DFT results

CrPdAs (Pnma); mBEEF; computed E_gap: 0.00 eV
Cu2Sn2As2PSb (P1); PET-OMat-S (machine-learned potential); S-wave velocity of the polycrystalline material: 1.613 km/s; elastic-constant Debye temperature T_D: 185.4 K
La2Pt4Al3Si (C222), Cu substituting for Pt (site 3 of 3), 1 in 12; PET-OMAD-S (machine-learned potential); energy of substitution: 1.85 eV
Au₃Ag₂In₂ (C2/m), (100) facet, 9.2 Å film; r2SCAN (remark: doubtful: it includes the strain energy of another functional's geometry); surface formation energy: 0.81 J/m²
columbium (Cccm), (001) facet, 7.2 Å film; PBEsol; surface formation energy: 2.12 J/m² [observed: Nb (Im-3m): mean surface energy 2.1 J/m² (high temperature, printed temperature unit doubtful)]
dipotassium ditungstate (P2₁/c), (010) facet, 20.6 Å film; PBEsol; computed E_g^dir: 2.858 eV
5H-CaAlSi; BLYP; density of states within about 0.4 eV of the Fermi energy: 0.361 states/eV per atom
SrPd₂Si₂, slab model of the (100) surface, about 8 Å thick, with Pt for the outermost Pd; HSE06; work function φ: 3.89 eV
WMn₂ (P6₃/mmc); r2SCAN (remark: doubtful: a missing or small moment may come from starting with too little spin, or none); heat of formation: 0.20 eV per atom
Ag₅Al₇ (P2/m), neutral Ag-on-Al antisite defect (next to 2 Ag and 10 Al), 24-atom cell; r2SCAN; average nearest-neighbor outward relaxation at the defect site: 0.013 Å; max. displacement of host atoms: 0.066 Å
arsenopyrite-type iridium dinitride, B-for-N substitution (site 1 of 2), 1 in 24; HSE06 (remark: doubtful: the cell isn't fully relaxed); computed widest band gap in the vicinity of the Fermi level: 0.830 eV; computed ε(lowest unoccupied) − ε(highest occupied): 0.830 eV
RbK₂SbBr₆ (R3), neutral vacancy on the K sublattice (site 1 of 2), 40-atom cell; PBEsol (remark: doubtful: the moment doesn't fit the electron count, so bands are partly filled on this k-mesh); total spin magnetic moment of the cell: 0.786 μB; largest local spin magnetic moment μ_spin: 0.040 μB
Rb₂CaZn₂Se₄ (C2/m); TASK (remark: doubtful); direction-averaged hole mass m_h (harmonic mean): 0.967 m₀
AgZn₂MnS₄ (I4̄2m), Sb-for-S substitution, 1 in 16; LDA; density of states within about 0.4 eV of the Fermi energy: 0.291 states/eV per atom; electron spin polarization in an energy window around E_F: 80.04 %; total spin magnetic moment of the cell: 15 μB; largest local spin magnetic moment μ_spin: 3.744 μB
TlGe₃SbTe₅ (Cm), Se-for-Te substitution (site 3 of 5), 1 in 15; r2SCAN; energy of substitution: -0.14 eV
V₅RhPt₄ (P4/mmm); r2SCAN; V/N: 13.9 Å3/atom
La₃CrAlS₇ (P6₃), neutral vacancy on the S sublattice (site 3 of 3), 24-atom cell; r2SCAN; total spin magnetic moment of the cell: 8 μB; largest local spin magnetic moment μ_spin: 3.543 μB
LiBa3Nb2O9 (P-3m1), neutral He interstitial, 30-atom cell, from the pure elements; HSE06 (remark: doubtful: it includes the strain energy of another functional's geometry); formation energy: -1.65 eV
Nb6Mo (C2/m), (100) surface, 10.2 Å film; HSE06; work function φ: 3.94 eV
Cs₂Ga₂As₂O (C2/m); PBEsol; bulk modulus B: 30 GPa
CuAg3Sn2S4Se2 (P1); PBEsol; V/N: 23.5 Å3/atom
Al₅GaSi₆P₆ (Cm); LDA (remark: doubtful: it includes the strain energy of another functional's geometry); heat of formation: -0.35 eV per atom
inverse Heusler Mn₂CoGe; MS1 (remark: doubtful); density of states within about 0.4 eV of the Fermi energy: 0.420 states/eV per atom; electron spin polarization in an energy window around E_F: 94.91 %; largest local spin magnetic moment μ_spin: 2.989 μB
LaRhZn₁₁ (P1̄), neutral vacancy on the Zn sublattice (next to 2 Rh and 8 Zn), 26-atom cell; HSEsol; density of states within about 0.4 eV of the Fermi energy: 0.347 states/eV per atom